DFT (PBEsol) predicts that orthorhombic La2 P1 Sb1 Y1 (#26) has a volume of 27.4 Å³ per atom.

HSE12s predicts that a neutral C vacancy in Ti6CO2 (Pnnm) (36-atom cell) has a density of states within about 0.4 eV of the Fermi level of 0.441 states/eV per atom.